First-principles data

Crystal	Symmetry	Method	Result
tetragonal Zr₃SiO₈	I4̄2m	GGA-PBEsol	elastic stiffness coefficient c13 128.8 GPa; elastic stiffness coefficient c33 349.3 GPa; elastic stiffness coefficient c44 6.88 GPa; Poisson's ratio (Hill) 0.417
tetragonal CdSnTe₂	P4/mmm	GAM	elastic stiffness coefficient c13 16.84 GPa; elastic stiffness coefficient c33 59.34 GPa; elastic stiffness coefficient c44 15.27 GPa; Poisson's ratio (Hill) 0.264; polycrystalline P-wave velocity 3.011 km s⁻¹; polycrystalline shear wave velocity 1.705 km s⁻¹
rhombohedral Li₂Lu₂Pd₂SnSi	R3m	r²SCAN	elastic stiffness coefficient c13 50.95 GPa; elastic stiffness coefficient c33 202.5 GPa; elastic stiffness coefficient c44 39.28 GPa; Poisson's ratio (Hill) 0.291; polycrystalline P-wave velocity 4.325 km s⁻¹; polycrystalline shear wave velocity 2.346 km s⁻¹
tetragonal YSb₂O₄Cl	P4/mmm	GGA-PBEsol	elastic stiffness coefficient c13 35.59 GPa; elastic stiffness coefficient c33 103.7 GPa; elastic stiffness coefficient c44 27.83 GPa; Poisson's ratio (Hill) 0.270; polycrystalline P-wave velocity 5.027 km s⁻¹; polycrystalline shear wave velocity 2.821 km s⁻¹
GaAl3P3As	R3m	r²SCAN	elastic stiffness coefficient c13 42.46 GPa; elastic stiffness coefficient c33 173.5 GPa; elastic stiffness coefficient c44 45.24 GPa; Poisson's ratio (Hill) 0.252; empirical Vickers hardness estimate 7.702 GPa; polycrystalline P-wave velocity 7.003 km s⁻¹
rhombohedral SrLa₂TiO₆	R3̄	GGA-PBEsol	elastic stiffness coefficient c13 40.94 GPa; elastic stiffness coefficient c33 168.3 GPa; elastic stiffness coefficient c44 35.29 GPa; Poisson's ratio (Hill) 0.301; polycrystalline P-wave velocity 5.369 km s⁻¹; polycrystalline shear wave velocity 2.864 km s⁻¹
tetragonal PtPd₂Cu	P4/mmm	GGA-PBEsol	elastic stiffness coefficient c13 195.7 GPa; elastic stiffness coefficient c33 272.6 GPa; elastic stiffness coefficient c44 97.96 GPa; Poisson's ratio (Hill) 0.361; polycrystalline P-wave velocity 4.651 km s⁻¹; polycrystalline shear wave velocity 2.168 km s⁻¹
α-MoB₂	P6/mmm	GGA-PBEsol	elastic stiffness coefficient c13 244.6 GPa; elastic stiffness coefficient c33 413.0 GPa; elastic stiffness coefficient c44 168.4 GPa; Poisson's ratio (Hill) 0.269; polycrystalline P-wave velocity 8.571 km s⁻¹; polycrystalline shear wave velocity 4.816 km s⁻¹
rhombohedral Ca₄As₂HBr	R3̄m	GGA-PBEsol	elastic stiffness coefficient c13 23.86 GPa; elastic stiffness coefficient c33 29.29 GPa; elastic stiffness coefficient c44 23.70 GPa; Poisson's ratio (Hill) 0.265; polycrystalline P-wave velocity 4.093 km s⁻¹; polycrystalline shear wave velocity 2.316 km s⁻¹
rhombohedral Mg₃Hg₂STe₄	R3m	r²SCAN	elastic stiffness coefficient c13 26.74 GPa; elastic stiffness coefficient c33 68.16 GPa; elastic stiffness coefficient c44 11.76 GPa; Poisson's ratio (Hill) 0.345; polycrystalline P-wave velocity 3.369 km s⁻¹; polycrystalline shear wave velocity 1.641 km s⁻¹
Rb2GeBr2I2	I4/mmm	GGA-PBEsol	elastic stiffness coefficient c13 5.96 GPa; elastic stiffness coefficient c33 28.57 GPa; elastic stiffness coefficient c44 2.80 GPa; Poisson's ratio (Hill) 0.314; polycrystalline P-wave velocity 2.512 km s⁻¹; polycrystalline shear wave velocity 1.308 km s⁻¹
rhombohedral BiCuO₂	R3̄m	GAM	elastic stiffness coefficient c13 72.17 GPa; elastic stiffness coefficient c33 174.9 GPa; elastic stiffness coefficient c44 12.17 GPa; Poisson's ratio (Hill) 0.379; polycrystalline P-wave velocity 4.158 km s⁻¹; polycrystalline shear wave velocity 1.839 km s⁻¹